Simulation summary

formula, system, functional, shortest Si–N bond length at the defect [Å]
aluminum nitride AlN, "complex formed by a vacant aluminum site and substitutional silicon on the aluminum site, defect charge -2, C1 point symmetry", PBEsol at r²SCAN's lattice, 1.685